Within DFT-PBEsol, Hg substituting for In in delafossite CuInO2 in R-3m (1 in 7) is found to have a net spin moment of the cell of 1 μB and a largest spin moment on one atom of 0.100 μB.
Within DFT-PBE, a V_Al^0 center in rhombohedral Mg2GaAl3O8 in R-3m, #166 (cell size N_atoms = 28) is found to have a net spin moment of the cell of 3.001 μB and a largest spin moment on one atom of 0.447 μB.
A Ge_i^0 center in trigonal SiGe in P3m1, #156 (cell size N_atoms = 32) was studied in DFT-PBE (remark: doubtful), where its net spin moment of the cell equals 0.334 μB and its largest spin moment on one atom equals 0.125 μB.
A neutral N vacancy (site 2 of 4) in InAl3N4 in P3m1 (32-atom cell) was studied in DFT-PBE (remark: doubtful), where its net spin moment of the cell equals 0.496 μB and its largest spin moment on one atom equals 0.033 μB.